Compound & System & Method & Remark & Result \\
\hline
reaction Ru(cymene)(chd)* → Ru(cyclo[C(CH(CH₂)(CH₃))CHCHC(CH₃)CHCH])(chd)* + H* on Ru(101̄5) precovered with 5.9 NH per nm² & 1.69 nm² cell, chd: 1,3-cyclohexadiene, cymene: p-cymene & RPBE//rev-vdW-DF2 & the layer rearranges into a higher form than its reference, and a lower one may exist; the search may have missed a lower arrangement of the layer; a lower path, on which other bonds change too, may exist & transition-state energy relative to the gas-phase reactant 3.01 eV; ΔEa,app (covered − clean), with gas-phase reference states 4.04 eV \\
N₂H₄* → 2 NH₂* on I-precovered Mo(110) (6.2 I/nm²) & slab cell with a surface area of 1.12 nm² & rev-vdW-DF2 & this method missed its lab check on clean surfaces' barriers; any barrier to entering the layer is left out; only an estimate, as no saddle converged & transition-state energy relative to the gas-phase reactant -0.44 eV \\
reaction HI* → H* + I* on Ir(111) precovered with 1.9 (MeCp) per nm² & slab cell with a surface area of 1.61 nm² & rev-vdW-DF2 & this method missed its lab check on clean surfaces' barriers; any barrier to entering the layer is left out; the saddle is mainly another motion than the bond's breaking & transition-state energy relative to the gas-phase reactant -0.27 eV \\